{"formula": "Ge(111) with one H on each top Ge atom", "case": "etch step (*Ge)GeH2Cl + H(g) → *Ge• + GeH3Cl(g) (H• breaking the last Ge-Ge back bond), lateral cell area of 1.25 nm²", "xc": "r2SCAN+rVV10", "r(Ge-H) at the TS, bond formed [angstrom]": 2.00, "Ge···Ge separation in the transition state, a bond that is broken [angstrom]": 2.48, "lower bound on the magnitude of the transition-state imaginary frequency [cm^-1]": 432}